| compound | case | theory | imaginary vibrational frequency of F in the fixed host (lowest of three modes) [cm⁻¹] | vibrational frequency of F in the fixed host (middle of three modes) [cm⁻¹] | vibrational frequency of F in the fixed host (highest of three modes) [cm⁻¹] |
|---|---|---|---|---|---|
| F_ad on TaSi$_{2}$(10$\bar{1}$2) (Si termination) | most favorable site of the most weakly adsorbed atom at a surface coverage of 4.9 F atoms per nm² (5 per supercell), the rest left on the surface | rev-vdW-DF2 | 16 | 119 | 605 |